| compound | symmetry | method | direction-averaged hole mass mh (harmonic mean) [m_e] |
|---|---|---|---|
| AgCu2VSe4 | P-42m | optB88-vdW | 0.690 |